Computed values

Crystal  Space group  System  Functional  Lowest optical phonon at the zone centre (negative if imaginary) [cm⁻¹]
rhombohedral CNH₆F  R3m  +1.5% biaxial strain in the (0001) plane, other dimensions held  HSE06+D3  129.7